Calculated properties

crystal	space group	theory	result
LiCa₂PuO₆	P2₁/c, No. 14	r2SCAN meta-GGA	Pu–O nearest-neighbor distance 1.98 Å; Li–O nearest-neighbor distance 2.14 Å; Ca–O nearest-neighbor distance 2.33 Å
GdPt2AlSi	P4/nmm	r2SCAN meta-GGA	Gd-5d N(E_F) per eV per Gd atom 0.72; Gd-4f N(E_F) per eV per Gd atom 0.041; Pt-5d N(E_F) per eV per Pt atom 0.36; Al-3p N(E_F) per eV per Al atom 0.50; Si-3p N(E_F) per eV per Si atom 0.41